We ran PET-OMAD-S (machine-learned potential) on Y6ScGaN8 (#10) and found that its bulk modulus is 167 GPa.

When Rb2MgZnF6 (#225) is calculated with PET-MAD-S 1.6 (machine-learned potential), the bulk modulus is 76 GPa.

We ran rev-vdW-DF2 on GaCl2 (#8) (remark: doubtful: it relaxed to a cell whose proportions differ from the given one's by over 8%) and found that its bulk modulus is 15 GPa.

We ran PBEsol on Ti3Mo5 (Im-3m) (on the lattice of V3Mo5) and found that its bulk modulus is 262 GPa.